Computed values

Within DFT-PBEsol, Er-doped wurtzite AlN with Er on 16.7% of cation sites (zero pressure, one Al40Er8N48 SQS) (remark: not checked against measurements) is found to have a lattice constant a of 3.225 Å and a lattice constant c of 5.067 Å.